orthorhombic Sc₅Zr₅As₆ (Amm2)
functional: r2SCAN
D(EF): 0.45 per eV per atom

orthorhombic Pb₂CdPtO₆ (Cmmm)
functional: r2SCAN
D(EF): 0.12 per eV per atom

Sr3Pd4In4 (Immm)
functional: r2SCAN
D(EF): 0.42 per eV per atom

Sc3PdPt2 (P4/mmm)
functional: r2SCAN
D(EF): 0.56 per eV per atom

tetragonal Sr₃Cu₂O₆ (I4/mmm)
functional: r2SCAN
D(EF): 0.17 per eV per atom

Ba3RhAg (P21/m)
functional: r2SCAN
D(EF): 0.44 per eV per atom

UHTeI (R3m)
functional: r²SCAN+rVV10
D(EF): 0.079 per eV per atom

tetragonal Sc₂MoInC (P4/mmm)
functional: r2SCAN
D(EF): 0.47 per eV per atom

orthorhombic Sr₂Al₃Ge₄ (Cmce)
functional: r2SCAN
D(EF): 0.32 per eV per atom

orthorhombic NbPtGe (Pnma)
functional: r2SCAN
D(EF): 0.53 per eV per atom

orthorhombic YMg₂ (Pnma)
functional: r2SCAN
D(EF): 0.67 per eV per atom

MnAu2Zn6 (C2/m)
functional: r2SCAN
D(EF): 0.30 per eV per atom

tetragonal La₂Zn₄GaAl₃ (P4̄m2)
functional: r2SCAN
D(EF): 0.30 per eV per atom

tetragonal MgZrMo (P4/nmm)
functional: r2SCAN
D(EF): 0.77 per eV per atom

orthorhombic Au₂BiSb (Pmmn)
functional: r²SCAN+rVV10
D(EF): 0.40 per eV per atom

Nb4SnC2N (P-6m2)
functional: r2SCAN
D(EF): 0.37 per eV per atom